formula & symmetry & system & method & remark & result \\
\hline
Sr$_2$SbI & R$\bar{3}$m & - & SCAN+rVV10 & - & formation energy per atom -1.59 eV atom⁻¹ \\
PdGa2 & I4/mcm & - & hybrid DFT (HSE06) & - & formation energy per atom -0.52 eV atom⁻¹ \\
RuNO$_2$F$_6$ & Cmmm & 3 GPa & r²SCAN+D3(BJ) & - & net magnetization 0.30 μB per atom \\
Pb5S2Se2Te & R3m & - & HISS & - & mean atomic volume 28.9 Å³/atom \\
Ni$_6$GeSi$_2$ & P$\bar{6}$ & constrained to the Pd$_6$GeSi$_2$ lattice & rSCAN & - & density of states N(E) averaged over approximately E$_F$ ± 0.2 eV 0.394 states/eV per atom \\
Ti$_6$HfAl & P$\bar{6}$m2 & under biaxial strain of +0.5% in the (0001) plane & DFT (r2SCAN) & - & minimum optical phonon frequency ω$_{min}$ at the Γ point (imaginary modes negative) 87.40 cm-1 \\
KBeAs & P$\bar{6}$m2 & constrained to the KBeP lattice & HSEsol & - & computed band gap 1.44 eV \\
TiTa$_2$Nb$_3$C$_3$ & R3 & - & DFT (r2SCAN) & - & mean atomic volume 13.8 Å³/atom \\
Li3Sc3Ag3Al2Ga & Imm2 & - & hybrid DFT (HSE06) & doubtful: the gap is so narrow that the bands may be crossed or inverted & computed band gap 0.08 eV \\
SrCaAuSb & F$\bar{4}$3m & - & DFT (r2SCAN) & - & minimum optical phonon frequency ω$_{min}$ at the Γ point (imaginary modes negative) 44.87 cm-1 \\
CuC2NH2I & P-1 & - & r²SCAN+D3(BJ) & doubtful & m$_h$* (harmonic average over directions) 1.017 m_e \\
TaVCSi & P$\bar{3}$m1 & - & rSCAN & - & density of states N(E) averaged over approximately E$_F$ ± 0.2 eV 0.395 states/eV per atom \\